Relaxed structures from a DFT study of Cu substituting for Ru at the coincidence interface of RuAl(110) with Ta-terminated WC-type TaN(0001)

They can include metastable forms and reference structures, such as a clean host or a free molecule. Learned potentials proposed many of the starting structures, and made any amorphous part.

A periodic cell (Al72CuN60Ru71Ta80), relaxed in r2SCAN with the first 64 atoms held:
284
Lattice="5.9655 8.4365 0 -11.931 8.4365 0 0.6049 -0.4314 24.0188" pbc="T T T"
Ru -0.198 3.877 0.05
Ru 2.674 3.873 0.046
Ru -9.371 7.977 0.029
Ru 2.785 8.096 0.05
Ru 5.657 8.091 0.046
Ru -6.388 12.195 0.029
Ru -3.021 3.96 0.136
Ru -6.536 7.944 0.085
Ru -0.039 8.178 0.136
Ru -3.553 12.163 0.085
Al -7.869 5.762 0.229
Al -4.887 9.981 0.229
Al 1.196 1.733 0.281
Al -4.742 5.963 0.293
Al 4.179 5.951 0.281
Al -1.648 6.105 0.28
Al -1.759 10.181 0.293
Al 1.334 10.323 0.28
Al -1.744 1.773 0.514
Al 1.239 5.992 0.514
Al -7.832 10.123 0.498
Al -4.849 14.341 0.498
N -7.121 5.087 20.329
N -4.138 9.305 20.329
N 0.288 2.91 20.411
N 2.993 4.179 20.408
N -2.124 4.574 20.388
N 0.577 5.854 20.417
N -4.454 6.329 20.361
N -9.497 6.762 20.38
N 3.271 7.128 20.411
N -1.829 7.568 20.38
N -6.803 8.029 20.374
N 5.976 8.397 20.408
N 0.858 8.792 20.388
N -9.223 9.69 20.395
N 3.56 10.072 20.417
N -1.472 10.547 20.361
N -6.514 10.981 20.38
N 1.154 11.786 20.38
N -3.82 12.247 20.374
N -6.24 13.908 20.395
Ta -5.48 4.962 21.841
Ta -7.744 6.663 21.811
Ta -5.074 7.925 21.828
Ta -2.498 9.18 21.841
Ta -4.761 10.881 21.811
Ta -2.091 12.143 21.828
Ta -0.699 1.495 21.908
Ta 2.005 2.802 21.868
Ta -3.192 3.158 21.86
Ta -0.463 4.375 21.855
Ta 2.284 5.713 21.908
Ta -2.798 6.119 21.855
Ta 4.987 7.02 21.868
Ta -0.21 7.376 21.86
Ta -10.173 8.265 21.854
Ta 2.52 8.593 21.855
Ta -7.499 9.578 21.879
Ta 0.185 10.337 21.855
Ta -7.19 12.484 21.854
Ta -4.517 13.796 21.879
Ru -2.602 7.623 24.012
Ru 0.381 11.841 24.012
Al -4.732 3.886 2.289
Ru -6.277 5.937 2.281
Ru -3.236 5.978 2.316
Al -10.749 8.021 2.336
Al -4.77 8.027 2.267
Al -1.75 8.105 2.286
Ru -6.258 10.121 2.335
Ru -3.294 10.156 2.282
Ru -0.254 10.197 2.318
Al -7.765 12.239 2.334
Al -1.789 12.246 2.269
Ru -3.277 14.339 2.334
Ru -0.238 1.743 2.41
Al -1.713 3.866 2.389
Al 1.217 3.883 2.356
Ru -0.282 5.993 2.384
Ru 2.746 5.962 2.408
Al -7.813 8.035 2.361
Al 1.274 8.085 2.386
Al 4.2 8.102 2.358
Ru -9.303 10.168 2.392
Ru 2.7 10.212 2.385
Al -4.827 12.253 2.364
Ru -6.32 14.386 2.392
Al -7.745 5.938 4.439
Al -4.753 5.952 4.426
Ru -6.244 8.045 4.407
Ru -9.251 8.053 4.439
Ru -3.26 8.064 4.407
Ru -0.27 8.078 4.444
Al -4.759 10.158 4.447
Al -1.771 10.169 4.433
Ru -6.268 12.271 4.438
Ru -3.259 12.26 4.414
Ru -0.278 12.28 4.409
Al 1.203 1.746 4.539
Al -1.762 1.753 4.514
Ru 2.705 3.848 4.46
Ru -3.256 3.858 4.451
Ru -0.275 3.867 4.479
Al -1.772 5.971 4.494
Al 1.228 5.972 4.503
Al 4.186 5.966 4.538
Ru 2.709 8.089 4.482
Ru 5.687 8.067 4.464
Al -7.741 10.157 4.463
Al 1.211 10.189 4.502
Al -4.757 14.374 4.462
Al -4.753 3.844 6.543
Ru -6.26 5.938 6.533
Al -7.732 8.058 6.496
Al -4.762 8.05 6.516
Al -1.753 8.057 6.534
Al -4.751 12.274 6.493
Al -1.77 12.266 6.53
Ru -0.28 1.76 6.625
Al -1.768 3.865 6.604
Al 1.217 3.861 6.571
Ru -3.264 5.957 6.58
Ru -0.257 5.969 6.601
Ru 2.704 5.979 6.621
Al -10.703 8.08 6.56
Al 1.214 8.084 6.605
Al 4.197 8.084 6.574
Ru -9.202 10.187 6.583
Ru -6.244 10.167 6.566
Ru -3.27 10.156 6.551
Ru -0.283 10.168 6.589
Ru 2.711 10.192 6.625
Al -7.724 12.299 6.558
Ru -6.219 14.407 6.582
Ru -3.258 14.383 6.564
Al -4.84 5.94 8.596
Ru -9.157 8.065 8.64
Ru -6.282 8.058 8.633
Al -1.837 10.155 8.641
Ru -6.178 12.287 8.635
Ru -3.308 12.278 8.63
Al 1.289 1.757 8.667
Ru -3.292 3.87 8.747
Ru -0.246 3.875 8.735
Ru 2.716 3.887 8.672
Al -7.73 5.918 8.668
Al -1.727 5.927 8.695
Al 4.272 5.98 8.665
Ru -3.249 8.009 8.651
Ru -0.303 8.061 8.745
Ru 2.74 8.098 8.734
Ru 5.7 8.109 8.674
Al -4.756 10.138 8.675
Al 1.21 10.148 8.748
Al -7.709 10.213 8.691
Ru -0.268 12.24 8.676
Al -4.721 14.432 8.689
Al -1.753 1.791 8.765
Al 1.241 6.002 8.751
Al -4.797 8.037 10.518
Al -10.661 8.108 10.532
Al -7.681 12.333 10.529
Al -1.82 12.256 10.526
Cu -3.492 5.824 10.714
Al 1.235 8.094 10.748
Al -4.717 12.286 10.75
Al -4.863 3.654 10.792
Al -1.745 3.875 10.754
Al 1.362 4.004 10.777
Al -1.869 7.873 10.783
Al -7.701 8.077 10.755
Al 4.339 8.231 10.774
Ru -0.022 1.866 10.921
Ru 2.968 6.087 10.918
Ru -0.561 10.069 10.917
Ru -6.273 5.898 10.973
Ru -0.176 5.962 11.023
Ru -3.375 10.075 10.978
Ru -9.124 10.21 11.001
Ru -6.247 10.221 10.985
Ru 2.769 10.195 11.046
Ru -6.122 14.429 10.996
Ru -3.225 14.422 10.978
Ta -0.802 1.468 13.213
Ta 1.91 2.693 13.213
Ta -3.089 3.242 13.223
Ta -0.441 4.42 13.208
Ta -5.398 4.973 13.222
Ta 2.167 5.686 13.201
Ta -2.724 6.199 13.206
Ta -7.798 6.596 13.188
Ta 4.903 6.907 13.21
Ta -0.133 7.47 13.201
Ta -5.162 7.891 13.161
Ta -10.25 8.255 13.157
Ta 2.565 8.629 13.206
Ta -2.401 9.172 13.209
Ta -7.55 9.56 13.187
Ta 0.283 10.426 13.202
Ta -4.812 10.817 13.184
Ta -2.159 12.099 13.159
Ta -7.267 12.474 13.152
Ta -4.556 13.777 13.184
N 2.955 4.169 14.648
N -4.141 9.293 14.641
N -6.558 10.94 14.642
N -3.863 12.229 14.648
N -3.572 15.156 14.644
N 0.252 2.879 14.683
N -4.745 3.376 14.705
N -2.08 4.627 14.692
N -7.126 5.068 14.651
N 0.545 5.865 14.675
N -4.441 6.335 14.663
N 3.237 7.098 14.679
N -1.776 7.583 14.689
N -6.85 8.014 14.651
N 5.942 8.385 14.654
N 0.904 8.835 14.687
N -9.262 9.669 14.654
N 3.533 10.082 14.687
N -1.446 10.547 14.651
N -6.277 13.886 14.65
Ta -0.713 1.499 16.101
Ta 1.973 2.775 16.089
Ta -3.081 3.211 16.104
Ta -0.408 4.459 16.101
Ta -5.452 4.918 16.086
Ta 2.268 5.718 16.095
Ta -2.775 6.176 16.085
Ta -7.845 6.605 16.07
Ta 4.957 6.992 16.088
Ta -0.1 7.427 16.095
Ta -5.153 7.876 16.06
Ta -10.249 8.265 16.066
Ta 2.575 8.674 16.099
Ta -2.471 9.135 16.08
Ta -7.555 9.546 16.075
Ta 0.212 10.393 16.09
Ta -4.861 10.824 16.066
Ta -2.169 12.093 16.058
Ta -7.267 12.483 16.064
Ta -4.571 13.762 16.074
N 0.289 2.909 17.542
N 2.981 4.185 17.532
N -2.091 4.611 17.537
N -7.146 5.057 17.506
N 0.591 5.866 17.54
N -4.462 6.325 17.516
N 3.271 7.126 17.541
N -1.788 7.573 17.526
N -6.844 8.016 17.509
N 5.964 8.402 17.535
N 0.892 8.826 17.535
N -4.164 9.276 17.503
N -9.242 9.676 17.524
N 3.574 10.083 17.543
N -1.481 10.541 17.513
N -6.557 10.956 17.512
N 1.196 11.792 17.531
N -3.861 12.233 17.508
N -6.259 13.894 17.523
N -3.575 15.173 17.514
Ta -7.834 6.614 18.942
Ta -5.147 7.879 18.943
Ta -4.851 10.833 18.94
Ta -2.165 12.097 18.943
Ta -0.704 1.505 18.997
Ta 1.989 2.781 18.976
Ta -3.092 3.193 18.977
Ta -0.408 4.459 18.982
Ta -5.454 4.917 18.954
Ta 2.278 5.723 18.995
Ta -2.783 6.161 18.965
Ta 4.972 6.999 18.976
Ta -0.109 7.411 18.975
Ta -10.231 8.283 18.965
Ta 2.574 8.676 18.982
Ta -2.471 9.135 18.951
Ta -7.537 9.561 18.97
Ta 0.2 10.378 18.965
Ta -7.249 12.501 18.965
Ta -4.554 13.779 18.969

A slab (Al72CuN60Ru71Ta80), relaxed in r2SCAN with the first 64 atoms held:
284
Lattice="5.9655 8.4365 0 -11.931 8.4365 0 0 0 34.61" pbc="T T F"
N -7.121 5.087 13.635
N -4.138 9.305 13.635
N 0.288 2.91 13.717
N -2.124 4.574 13.695
N 0.577 5.854 13.723
N -4.454 6.329 13.667
N -9.497 6.762 13.686
N 3.271 7.128 13.717
N -1.829 7.568 13.686
N -6.803 8.029 13.68
N 0.858 8.792 13.695
N -9.223 9.69 13.701
N 3.56 10.072 13.723
N -1.472 10.547 13.667
N -6.514 10.981 13.686
N 1.154 11.786 13.686
N -3.82 12.247 13.68
N -8.938 12.615 13.714
N -6.24 13.908 13.701
N -5.955 16.833 13.714
Ta -5.48 4.962 15.148
Ta -7.744 6.663 15.117
Ta -5.074 7.925 15.134
Ta -2.498 9.18 15.148
Ta -4.761 10.881 15.117
Ta -2.091 12.143 15.134
Ta -0.699 1.495 15.214
Ta -3.192 3.158 15.166
Ta -0.463 4.375 15.161
Ta 2.284 5.713 15.214
Ta -2.798 6.119 15.161
Ta -0.21 7.376 15.166
Ta -10.173 8.265 15.16
Ta 2.52 8.593 15.161
Ta -7.499 9.578 15.185
Ta 0.185 10.337 15.161
Ta -9.926 11.238 15.174
Ta -7.19 12.484 15.16
Ta -4.517 13.796 15.185
Ta -6.944 15.456 15.174
Ru -2.602 7.623 17.318
Ru 0.381 11.841 17.318
Ru 0.407 3.446 17.375
Ru -8.766 7.546 17.354
Ru -5.931 7.513 17.41
Ru 3.39 7.664 17.375
Ru -2.948 11.731 17.41
Ru -5.783 11.764 17.354
Ru -8.652 11.877 17.371
Ru -5.669 16.095 17.371
Ru -2.416 3.528 17.461
Ru 0.566 7.746 17.461
Al -7.264 5.331 17.554
Al -4.137 5.532 17.618
Al -1.043 5.674 17.604
Al -4.282 9.549 17.554
Al -10.13 9.738 17.606
Al -1.155 9.75 17.618
Al 1.939 9.892 17.604
Al -7.148 13.956 17.606
Al -1.139 1.342 17.839
Al 1.844 5.56 17.839
Al -7.227 9.692 17.823
Al -4.244 13.91 17.823
Ta -0.691 1.522 6.522
Ta -3.074 3.207 6.514
Ta -0.391 4.473 6.52
Ta -5.459 4.899 6.502
Ta 2.291 5.741 6.522
Ta -2.775 6.161 6.508
Ta -7.848 6.593 6.503
Ta -0.091 7.425 6.514
Ta -5.162 7.855 6.5
Ta -10.237 8.279 6.515
Ta 2.591 8.691 6.52
Ta -2.476 9.117 6.502
Ta -7.552 9.546 6.509
Ta 0.208 10.379 6.508
Ta -4.865 10.811 6.503
Ta -9.939 11.228 6.52
Ta -2.179 12.074 6.5
Ta -7.254 12.497 6.515
Ta -4.569 13.764 6.509
Ta -6.956 15.446 6.52
N 0.303 2.928 7.991
N -2.081 4.614 7.983
N 0.602 5.879 7.989
N -4.464 6.308 7.97
N 3.286 7.146 7.991
N -1.781 7.57 7.976
N -6.851 8.002 7.971
N 0.902 8.832 7.983
N -4.166 9.265 7.968
N -9.24 9.685 7.984
N 3.585 10.097 7.989
N -1.481 10.527 7.97
N -6.555 10.953 7.977
N 1.202 11.788 7.976
N -3.868 12.22 7.971
N -8.944 12.634 7.989
N -1.183 13.483 7.968
N -6.258 13.903 7.984
N -3.572 15.171 7.977
N -5.961 16.852 7.989
Ta -0.691 1.524 9.401
Ta -3.075 3.209 9.39
Ta -0.392 4.474 9.397
Ta -5.456 4.905 9.374
Ta 2.292 5.742 9.401
Ta -2.774 6.166 9.381
Ta -7.841 6.6 9.374
Ta -0.092 7.428 9.39
Ta -5.157 7.863 9.372
Ta -10.232 8.282 9.391
Ta 2.591 8.692 9.397
Ta -2.473 9.124 9.374
Ta -7.545 9.551 9.384
Ta 0.209 10.384 9.381
Ta -4.859 10.818 9.374
Ta -9.936 11.23 9.397
Ta -2.174 12.081 9.372
Ta -7.249 12.5 9.391
Ta -4.562 13.769 9.384
Ta -6.953 15.448 9.397
N 0.299 2.922 10.847
N -2.086 4.61 10.835
N -7.142 5.055 10.812
N 0.6 5.873 10.844
N -4.462 6.313 10.817
N 3.282 7.14 10.847
N -1.784 7.57 10.825
N -6.844 8.014 10.819
N 0.896 8.828 10.835
N -4.16 9.273 10.811
N -9.232 9.688 10.838
N 3.583 10.091 10.844
N -1.479 10.532 10.817
N -6.551 10.957 10.828
N 1.199 11.788 10.825
N -3.861 12.232 10.819
N -8.943 12.635 10.845
N -6.249 13.906 10.838
N -3.568 15.175 10.828
N -5.96 16.853 10.845
Ta -7.831 6.614 12.25
Ta -4.848 10.832 12.25
Ta -0.7 1.511 12.303
Ta -3.09 3.194 12.278
Ta -0.406 4.463 12.286
Ta -5.453 4.913 12.256
Ta 2.282 5.729 12.303
Ta -2.781 6.159 12.267
Ta -0.107 7.413 12.278
Ta -5.145 7.876 12.25
Ta -10.227 8.287 12.277
Ta 2.577 8.681 12.286
Ta -2.47 9.131 12.256
Ta -7.533 9.563 12.28
Ta 0.201 10.377 12.267
Ta -9.938 11.224 12.286
Ta -2.162 12.094 12.25
Ta -7.244 12.506 12.277
Ta -4.55 13.781 12.28
Ta -6.955 15.442 12.286
Al -4.135 3.453 19.609
Ru -5.679 5.508 19.608
Ru -2.641 5.548 19.636
Al -4.175 7.597 19.599
Al -1.155 7.671 19.608
Ru -2.698 9.726 19.605
Ru 0.341 9.766 19.636
Al -1.194 11.815 19.601
Ru 0.362 1.302 19.728
Al -1.114 3.432 19.714
Al 1.818 3.443 19.679
Ru 3.347 5.522 19.73
Ru 0.318 5.559 19.704
Al -10.143 7.588 19.67
Al -7.213 7.599 19.697
Al 1.87 7.651 19.715
Al 4.8 7.662 19.681
Ru -8.697 9.73 19.715
Ru -5.661 9.687 19.664
Ru 3.3 9.777 19.701
Al -7.16 11.805 19.67
Al -4.23 11.818 19.699
Ru -5.716 13.949 19.718
Ru -2.679 13.903 19.666
Al -4.157 5.525 21.749
Ru -2.668 7.637 21.737
Al -1.183 9.743 21.742
Ru 0.317 11.854 21.738
Al -1.166 1.316 21.813
Ru -2.672 3.422 21.769
Ru 0.326 3.429 21.802
Al -7.151 5.506 21.77
Al -1.193 5.532 21.804
Al 1.826 5.536 21.809
Ru -8.651 7.612 21.79
Ru -5.655 7.616 21.761
Ru 0.309 7.641 21.768
Ru 3.309 7.65 21.805
Al -7.151 9.721 21.793
Al -4.159 9.725 21.775
Al 1.799 9.751 21.799
Ru -8.634 11.842 21.795
Ru -5.669 11.832 21.79
Ru -2.673 11.831 21.763
Al -4.168 13.938 21.8
Ru -5.65 16.059 21.795
Al -10.132 9.737 21.852
Al -7.15 13.958 21.86
Ru 0.305 1.304 23.928
Al -4.165 3.416 23.872
Al -1.183 3.423 23.893
Al 1.81 3.409 23.907
Ru -5.663 5.523 23.869
Ru -2.679 5.525 23.912
Ru 0.328 5.529 23.893
Ru 3.289 5.525 23.941
Al -10.129 7.628 23.904
Al -7.144 7.627 23.882
Al -4.156 7.63 23.866
Al -1.188 7.629 23.872
Al 1.802 7.643 23.888
Al 4.791 7.629 23.907
Ru -8.629 9.734 23.92
Ru -5.652 9.737 23.896
Ru -2.667 9.743 23.883
Ru 0.302 9.743 23.886
Ru 3.298 9.745 23.908
Al -7.148 11.848 23.904
Al -4.16 11.843 23.882
Al -1.176 11.849 23.862
Ru -5.646 13.953 23.932
Ru -2.671 13.953 23.909
Al -4.209 5.524 25.946
Al -1.183 1.302 26.026
Ru -2.674 3.43 26.021
Ru 0.308 3.407 25.992
Al -7.13 5.522 26.011
Al -1.138 5.524 25.952
Al 1.784 5.524 26.038
Ru -8.63 7.629 25.991
Ru -5.649 7.639 25.973
Ru -2.675 7.622 26.01
Ru 0.304 7.642 25.977
Ru 3.29 7.635 25.993
Al -10.123 9.739 26.021
Al -7.141 9.742 26.011
Al -4.162 9.744 25.999
Al -1.18 9.743 25.997
Al 1.797 9.741 26.002
Ru -5.651 11.848 25.991
Ru -2.666 11.847 25.974
Ru 0.313 11.844 25.967
Ru -8.637 11.85 26.003
Al -7.147 13.961 26.043
Al -4.151 13.957 26.032
Ru -5.651 16.068 26.002
Cu -2.676 5.522 28.005
Ru 0.321 1.285 28.112
Al -4.189 3.383 28.066
Al -1.16 3.368 28.078
Al 1.789 3.418 28.084
Ru -5.583 5.525 28.085
Ru 0.233 5.52 28.1
Ru 3.272 5.525 28.124
Al -10.11 7.619 28.082
Al -7.126 7.627 28.07
Al 1.776 7.616 28.073
Al 4.783 7.619 28.086
Al -4.186 7.673 28.067
Al -1.166 7.66 28.067
Ru -8.629 9.741 28.105
Ru 0.307 9.74 28.096
Ru 3.282 9.724 28.103
Ru -5.657 9.759 28.098
Ru -2.666 9.757 28.089
Al -7.151 11.867 28.083
Al -4.154 11.863 28.072
Al -1.159 11.863 28.063
Ru -5.647 13.959 28.119
Ru -2.643 13.955 28.11

A slab (Al72CuN60Ru71Ta80), relaxed in r2SCAN with the first 64 atoms held:
284
Lattice="5.9655 8.4365 0 -11.931 8.4365 0 0 0 34.61" pbc="T T F"
N -7.121 5.087 13.635
N -4.138 9.305 13.635
N 0.288 2.91 13.717
N -2.124 4.574 13.695
N 0.577 5.854 13.723
N -4.454 6.329 13.667
N -9.497 6.762 13.686
N 3.271 7.128 13.717
N -1.829 7.568 13.686
N -6.803 8.029 13.68
N 0.858 8.792 13.695
N -9.223 9.69 13.701
N 3.56 10.072 13.723
N -1.472 10.547 13.667
N -6.514 10.981 13.686
N 1.154 11.786 13.686
N -3.82 12.247 13.68
N -8.938 12.615 13.714
N -6.24 13.908 13.701
N -5.955 16.833 13.714
Ta -5.48 4.962 15.148
Ta -7.744 6.663 15.117
Ta -5.074 7.925 15.134
Ta -2.498 9.18 15.148
Ta -4.761 10.881 15.117
Ta -2.091 12.143 15.134
Ta -0.699 1.495 15.214
Ta -3.192 3.158 15.166
Ta -0.463 4.375 15.161
Ta 2.284 5.713 15.214
Ta -2.798 6.119 15.161
Ta -0.21 7.376 15.166
Ta -10.173 8.265 15.16
Ta 2.52 8.593 15.161
Ta -7.499 9.578 15.185
Ta 0.185 10.337 15.161
Ta -9.926 11.238 15.174
Ta -7.19 12.484 15.16
Ta -4.517 13.796 15.185
Ta -6.944 15.456 15.174
Ru -2.602 7.623 17.318
Ru 0.381 11.841 17.318
Ru 0.407 3.446 17.375
Ru -8.766 7.546 17.354
Ru -5.931 7.513 17.41
Ru 3.39 7.664 17.375
Ru -2.948 11.731 17.41
Ru -5.783 11.764 17.354
Ru -8.652 11.877 17.371
Ru -5.669 16.095 17.371
Ru -2.416 3.528 17.461
Ru 0.566 7.746 17.461
Al -7.264 5.331 17.554
Al -4.137 5.532 17.618
Al -1.043 5.674 17.604
Al -4.282 9.549 17.554
Al -10.13 9.738 17.606
Al -1.155 9.75 17.618
Al 1.939 9.892 17.604
Al -7.148 13.956 17.606
Al -1.139 1.342 17.839
Al 1.844 5.56 17.839
Al -7.227 9.692 17.823
Al -4.244 13.91 17.823
Ta -0.691 1.522 6.522
Ta -3.074 3.207 6.514
Ta -0.391 4.473 6.52
Ta -5.459 4.899 6.502
Ta 2.291 5.741 6.522
Ta -2.775 6.161 6.508
Ta -7.848 6.593 6.503
Ta -0.091 7.425 6.514
Ta -5.162 7.855 6.5
Ta -10.237 8.278 6.515
Ta 2.591 8.691 6.52
Ta -2.476 9.117 6.502
Ta -7.552 9.546 6.509
Ta 0.208 10.379 6.508
Ta -4.866 10.811 6.503
Ta -9.939 11.228 6.521
Ta -2.179 12.074 6.5
Ta -7.254 12.497 6.515
Ta -4.569 13.764 6.509
Ta -6.956 15.446 6.521
N 0.303 2.928 7.991
N -2.081 4.613 7.983
N 0.602 5.879 7.989
N -4.464 6.308 7.97
N 3.285 7.146 7.991
N -1.781 7.569 7.976
N -6.851 8.002 7.971
N 0.902 8.832 7.983
N -4.166 9.264 7.968
N -9.241 9.685 7.984
N 3.585 10.097 7.989
N -1.481 10.527 7.97
N -6.555 10.953 7.977
N 1.202 11.788 7.976
N -3.868 12.22 7.971
N -8.944 12.634 7.989
N -1.183 13.483 7.968
N -6.258 13.903 7.984
N -3.572 15.171 7.977
N -5.961 16.852 7.99
Ta -0.691 1.524 9.401
Ta -3.075 3.209 9.39
Ta -0.392 4.474 9.397
Ta -5.456 4.905 9.374
Ta 2.292 5.742 9.401
Ta -2.774 6.166 9.381
Ta -7.841 6.599 9.374
Ta -0.092 7.428 9.39
Ta -5.157 7.863 9.372
Ta -10.232 8.282 9.391
Ta 2.59 8.692 9.397
Ta -2.473 9.124 9.374
Ta -7.545 9.551 9.384
Ta 0.209 10.384 9.381
Ta -4.859 10.818 9.374
Ta -9.936 11.23 9.397
Ta -2.174 12.081 9.372
Ta -7.249 12.5 9.391
Ta -4.562 13.769 9.384
Ta -6.953 15.448 9.397
N 0.299 2.922 10.847
N -2.087 4.61 10.835
N -7.143 5.055 10.812
N 0.6 5.873 10.844
N -4.462 6.313 10.817
N 3.282 7.14 10.847
N -1.784 7.57 10.825
N -6.844 8.014 10.819
N 0.896 8.828 10.835
N -4.16 9.273 10.812
N -9.232 9.688 10.838
N 3.583 10.091 10.844
N -1.479 10.532 10.817
N -6.551 10.957 10.828
N 1.199 11.788 10.825
N -3.861 12.232 10.819
N -8.943 12.635 10.845
N -6.249 13.906 10.838
N -3.568 15.175 10.828
N -5.96 16.853 10.845
Ta -7.831 6.614 12.25
Ta -4.848 10.832 12.25
Ta -0.7 1.511 12.303
Ta -3.09 3.194 12.278
Ta -0.406 4.463 12.286
Ta -5.453 4.913 12.256
Ta 2.282 5.729 12.303
Ta -2.782 6.158 12.267
Ta -0.107 7.413 12.278
Ta -5.145 7.876 12.25
Ta -10.227 8.287 12.277
Ta 2.577 8.681 12.286
Ta -2.47 9.131 12.256
Ta -7.533 9.563 12.28
Ta 0.201 10.377 12.267
Ta -9.938 11.224 12.286
Ta -2.163 12.094 12.25
Ta -7.244 12.506 12.277
Ta -4.55 13.781 12.28
Ta -6.955 15.442 12.286
Al -4.145 3.453 19.601
Ru -5.681 5.51 19.606
Ru -2.642 5.548 19.637
Al -4.175 7.598 19.601
Al -1.153 7.671 19.613
Ru -2.698 9.728 19.606
Ru 0.341 9.762 19.639
Al -1.191 11.815 19.602
Ru 0.363 1.304 19.728
Al -1.109 3.434 19.711
Al 1.815 3.444 19.677
Ru 3.344 5.522 19.731
Ru 0.318 5.56 19.702
Al -10.145 7.589 19.675
Al -7.214 7.601 19.698
Al 1.867 7.652 19.718
Al 4.802 7.664 19.684
Ru -8.698 9.732 19.717
Ru -5.661 9.688 19.665
Ru 3.301 9.778 19.703
Al -7.154 11.808 19.662
Al -4.232 11.82 19.699
Ru -2.678 13.905 19.664
Ru -5.714 13.956 19.718
Al -4.165 5.529 21.745
Ru -2.668 7.637 21.741
Al -1.18 9.743 21.741
Ru 0.316 11.855 21.741
Al -1.162 1.321 21.82
Ru -2.685 3.425 21.75
Ru 0.326 3.43 21.801
Al -7.143 5.509 21.776
Al -1.184 5.53 21.803
Al 1.815 5.533 21.819
Ru -8.65 7.615 21.791
Ru -5.655 7.619 21.762
Ru 0.31 7.637 21.778
Ru 3.308 7.648 21.803
Al -7.152 9.722 21.796
Al -4.161 9.727 21.776
Al 1.795 9.747 21.8
Ru -8.622 11.845 21.776
Ru -5.668 11.833 21.792
Ru -2.672 11.837 21.762
Al -4.172 13.944 21.793
Ru -5.652 16.069 21.803
Al -10.135 9.743 21.859
Al -7.146 13.964 21.855
Al -1.219 3.424 23.844
Al -4.162 3.415 23.873
Al 1.847 3.417 23.863
Ru -5.649 5.523 23.885
Ru -2.679 5.528 23.892
Ru 0.313 5.498 23.935
Ru 3.289 5.532 23.931
Al -10.134 7.641 23.909
Al -7.143 7.626 23.884
Al -4.159 7.634 23.865
Al -1.182 7.626 23.876
Al 1.799 7.636 23.895
Al 4.795 7.643 23.913
Ru -8.631 9.737 23.923
Ru -5.654 9.736 23.899
Ru -2.665 9.74 23.883
Ru 0.302 9.745 23.888
Ru 3.297 9.748 23.91
Al -4.161 11.844 23.884
Al -7.154 11.851 23.907
Al -1.175 11.853 23.866
Ru -5.646 13.957 23.92
Ru -2.673 13.956 23.897
Ru 0.309 1.35 23.96
Al -1.213 1.283 26.027
Ru -2.637 3.419 25.982
Cu 0.31 3.418 26.005
Al -7.139 5.516 25.993
Al -4.161 5.522 25.995
Al -1.215 5.558 26.004
Al 1.824 5.552 26.027
Ru -8.624 7.614 25.997
Ru -5.65 7.632 25.981
Ru 0.306 7.63 25.985
Ru 3.291 7.637 26.004
Ru -2.68 7.651 25.978
Al -10.089 9.712 26.027
Al -7.144 9.746 26.013
Al -1.176 9.745 25.992
Al 1.797 9.745 25.998
Al -4.164 9.751 25.994
Ru -2.667 11.85 25.976
Ru -8.673 11.856 26.002
Ru -5.65 11.852 25.991
Ru 0.31 11.851 25.973
Al -7.139 13.963 26.021
Al -4.163 13.959 26.009
Ru -5.651 16.081 26.005
Ru 0.299 5.444 28.045
Ru 0.315 1.39 28.053
Al -4.173 3.414 28.058
Al -1.249 3.404 28.131
Al 1.864 3.427 28.143
Ru -5.66 5.525 28.088
Ru -2.695 5.524 28.092
Ru 3.325 5.542 28.11
Al -7.134 7.638 28.08
Al -4.163 7.633 28.073
Al -1.169 7.596 28.073
Al 1.768 7.596 28.087
Al -10.137 7.674 28.089
Al 4.811 7.671 28.096
Ru -8.61 9.746 28.113
Ru -5.638 9.743 28.097
Ru -2.657 9.731 28.085
Ru 0.297 9.741 28.094
Ru 3.253 9.729 28.102
Al -4.148 11.848 28.066
Al -7.134 11.858 28.076
Al -1.184 11.859 28.059
Ru -5.635 13.965 28.113
Ru -2.675 13.973 28.093
